crystal  symmetry  system  method  remark  result
MgAg2In  Fm-3m  (110) surface, 4.7 Å film  GGA-PBEsol  doubtful  density of states within about 0.2 eV of the Fermi level 0.350 states/eV per atom
YPt₄Ge (001)  Pmma  13.7 Å thin film  r²SCAN  -  surface energy 0.98 J/m²
FrTl₂F₇  Cmmm  neutral fluorine interstitial (Fᵢ), 30-atom simulation cell  GGA-PBEsol  -  net spin moment of the cell 1 μB; largest spin moment on one atom 0.537 μB
Au₃Cu  Pm3̄m  chromium-on-gold substitution (Cr_Au), doped with 8.33% chromium  GGA-PBEsol  -  density of states within about 0.4 eV of the Fermi level 0.327 states/eV per atom; spin polarisation near the Fermi level 8.61 %; net spin moment of the cell 4.185 μB; largest spin moment on one atom 3.542 μB
LuRhSn  P31m  neutral Lu-on-Rh antisite (next to 6 Lu and 3 Sn), 27-atom cell  GGA-PBEsol  -  density of states within about 0.4 eV of the Fermi level 0.494 states/eV per atom
CaMg8Y3  P3m1  neutral C interstitial, 36-atom cell  GGA-PBEsol  -  density of states within about 0.4 eV of the Fermi level 0.879 states/eV per atom
Tl₄PbTe₃  I4/mcm  antimony-on-tellurium substitution (Sb_Te) (10-fold site), doped with 16.7% antimony  r2SCANh  doubtful  net spin moment of the cell 0.500 μB; largest spin moment on one atom 0.211 μB
NbV₂Ga₂ (001)  C2/m  4.8 Å thin film  r²SCAN  -  density of states within about 0.2 eV of the Fermi level 0.574 states/eV per atom; spin polarisation near the Fermi level 9.84 %; largest spin moment on one atom 2.287 μB